With G0W0@ωB97X-D3(BJ)//ωB97X-D3(BJ), we obtain for gaseous ZnH(CF3) (name: hydrido(trifluoromethyl)zinc) (remark: not checked against measurements) a binding energy of occupied level 2 (counted from the highest, with levels of like energy grouped) of 12.9 eV, a binding energy of occupied level 3 (counted from the highest, with levels of like energy grouped) of 14.8 eV, a binding energy of occupied level 4 (counted from the highest, with levels of like energy grouped) of 15.3 eV, a binding energy of occupied level 5 (counted from the highest, with levels of like energy grouped) of 16.4 eV, a binding energy of occupied level 6 (counted from the highest, with levels of like energy grouped) of 17.8 eV and a binding energy of occupied level 7 (counted from the highest, with levels of like energy grouped) of 18.3 eV.
With G0W0@ωB97X-D3(BJ)//ωB97X-D3(BJ), we obtain for gaseous Sb(CF3)3 (name: tris(trifluoromethyl)antimony) (remark: not checked against measurements) a binding energy of occupied level 2 (counted from the highest, with levels of like energy grouped) of 12.3 eV, a binding energy of occupied level 3 (counted from the highest, with levels of like energy grouped) of 15.6 eV, a binding energy of occupied level 4 (counted from the highest, with levels of like energy grouped) of 16.1 eV, a binding energy of occupied level 5 (counted from the highest, with levels of like energy grouped) of 16.4 eV, a binding energy of occupied level 6 (counted from the highest, with levels of like energy grouped) of 17.1 eV and a binding energy of occupied level 7 (counted from the highest, with levels of like energy grouped) of 17.2 eV.